Simulation summary

* amorphous Al2O3 with 7.2 HF nm⁻² adsorbed on the clean surface, reaction HF(g) → HF(surface, split or whole), in-plane supercell area: 1.11 nm2: rev-vdW-DF2//r2SCAN+rVV10 (remark: not checked against measurements; a rebuilt layer, which a real surface needn't reach; one patch of a glass that a learned potential made) integral reaction energy at this coverage, averaged from zero coverage -1.54 eV, interval-averaged reaction energy (coverage from 5.4/nm² to the current coverage) -1.20 eV
* reconstructed clean β-Si3N4(0001) surface after replacement of 2.0 N atoms per nm² with 3 Cl each, reaction N(surface) + 3 HCl(g) → 3 Cl(surface) + NH3(g), in-plane supercell area: 1.50 nm2: HSE06//r2SCAN+rVV10 (remark: not checked against measurements; a rebuilt layer, which a real surface needn't reach; its edge-sharing tetrahedra may be unusually reactive) integral reaction energy at this coverage, averaged from zero coverage -7.19 eV, interval-averaged reaction energy (coverage from 1.3/nm² to the current coverage) -7.58 eV
* initially bare Al(110), after adsorbing 6.7 Br per nm², reaction Br(g) → Br(surface), 0.90 nm² cell: rev-vdW-DF2//r2SCAN+rVV10 (remark: r2SCAN+rVV10 missed its lab check) integral reaction energy at this coverage, averaged from zero coverage -3.20 eV
* S-covered Cu(111) at a coverage of 18.2 S atoms/nm², starting from the clean surface, reaction 1/2 S2(g) → S(surface), in-plane supercell area: 0.66 nm2: r2SCAN+rVV10 (remark: this method missed its lab check; a rebuilt layer, which a real surface needn't reach) integral reaction energy at this coverage, averaged from zero coverage -1.51 eV, interval-averaged reaction energy (coverage from 13.7/nm² to the current coverage) -1.11 eV
* initially bare Ni(100), after adsorbing 16.7 S per nm², reaction 1/2 S2(g) → S(surface), 0.96 nm² cell: r2SCAN+rVV10 (remark: this method missed its lab check; a rebuilt layer, which a real surface needn't reach; its electronic state is in doubt) integral reaction energy at this coverage, averaged from zero coverage -2.34 eV, interval-averaged reaction energy (coverage from 12.5/nm² to the current coverage) -1.77 eV
* silicon (100)-(2×1) with a single hydrogen on each dimer atom, after 0.8 H per nm² are replaced by chlorine, reaction H(surface) + HCl(g) → Cl(surface) + H2(g), in-plane supercell area: 1.18 nm2: rev-vdW-DF2//r2SCAN+rVV10 (remark: r2SCAN+rVV10 missed its lab check on metals) integral reaction energy at this coverage, averaged from zero coverage -0.85 eV
* initially clean monoclinic HfO2(-111) with 3.1 HF per nm² adsorbed, reaction HF(g) → HF(surface, split or whole), in-plane supercell area: 1.31 nm2: HSE06//r2SCAN+rVV10 (remark: not checked against measurements; a rebuilt layer, which a real surface needn't reach) integral reaction energy at this coverage, averaged from zero coverage -1.84 eV, interval-averaged reaction energy (coverage from 1.5/nm² to the current coverage) -1.79 eV
* N-covered Mo(110) at a coverage of 1.2 N atoms/nm², starting from the clean surface, reaction N(g) → N(surface), in-plane supercell area: 0.84 nm2: r2SCAN+rVV10 (remark: this method missed its lab check) integral reaction energy at this coverage, averaged from zero coverage -6.67 eV
* AlN(10-10), with one NH2 on each top Al and one H on each top N, after adsorbing 4.3 HF per nm², reaction HF(g) → HF(surface, split or whole), in-plane supercell area: 0.93 nm2: RPBE//r2SCAN+rVV10 (remark: not checked against measurements) integral reaction energy at this coverage, averaged from zero coverage -1.35 eV, interval-averaged reaction energy (coverage from 2.2/nm² to the current coverage) -1.16 eV
* surface formed by adsorbing H atoms on bare bixbyite In2O3(111) at an areal density of 2.3 nm⁻², reaction H(g) → H(surface), in-plane supercell area: 1.78 nm2: RPBE//r2SCAN+rVV10 (remark: not checked against measurements; electrons probably enter the slab's conduction band, so it's sensitive to the cell and method) integral reaction energy at this coverage, averaged from zero coverage -2.77 eV
* F/Ge(100), coverage 9.4 F nm⁻², adsorbed on the clean p(2×2) buckled-dimer reconstruction, reaction HF(g) → F(surface) + 1/2 H2(g), in-plane supercell area: 1.28 nm2: r2SCAN+rVV10 (remark: this method missed its lab check on metals; a rebuilt layer, which a real surface needn't reach) integral reaction energy at this coverage, averaged from zero coverage -0.85 eV
* rearranged OH-terminated amorphous InGaZnO4 after adsorption of 5.2 HCl/nm², reaction HCl(g) → HCl(surface, split or whole), in-plane supercell area: 1.16 nm2: HSE06//r2SCAN+rVV10 (remark: not checked against measurements; a rebuilt layer, which a real surface needn't reach; one patch of a glass that a learned potential made) integral reaction energy at this coverage, averaged from zero coverage -1.24 eV, interval-averaged reaction energy (coverage from 3.4/nm² to the current coverage) -0.98 eV
* Si0.5Ge0.5(100)-(2×1):H surface (one H on each dimer atom) with 6.5 O per nm² then adsorbed, reaction 1/2 O2(g) → O(surface), in-plane supercell area: 1.23 nm2: RPBE//r2SCAN+rVV10 (remark: r2SCAN+rVV10 missed its lab check on metals; a rebuilt layer, which a real surface needn't reach; one random arrangement of the alloy) integral reaction energy at this coverage, averaged from zero coverage -3.17 eV, interval-averaged reaction energy (coverage from 3.3/nm² to the current coverage) -3.18 eV
* rearranged form of bare C54-TiSi2(001), after adsorbing 15.3 Cl per nm², reaction 1/2 Cl2(g) → Cl(surface), in-plane supercell area: 1.57 nm2: RPBE//r2SCAN+rVV10 (remark: not checked against measurements; a rebuilt layer, which a real surface needn't reach) integral reaction energy at this coverage, averaged from zero coverage -1.61 eV, interval-averaged reaction energy (coverage from 11.5/nm² to the current coverage) -1.27 eV
* pristine rutile TiO2(110) after substitution of 2 F for each of 0.9 O/nm², reaction O(surface) + 2 HF(g) → 2 F(surface) + H2O(g), in-plane supercell area: 1.15 nm2: rev-vdW-DF2//r2SCAN+rVV10 (remark: not checked against measurements; a rebuilt layer, which a real surface needn't reach; sensitive to the slab's thickness) integral reaction energy at this coverage, averaged from zero coverage -1.81 eV
* initially bare m-ZrO2(-111) after substitution of 6.8 O/nm² by 2 Cl per O removed, reaction O(surface) + 2 HCl(g) → 2 Cl(surface) + H2O(g), in-plane supercell area: 1.33 nm2: r2SCAN+rVV10 (remark: not checked against measurements; a rebuilt layer, which a real surface needn't reach) integral reaction energy at this coverage, averaged from zero coverage -0.88 eV, interval-averaged reaction energy (coverage from 5.3/nm² to the current coverage) 0.12 eV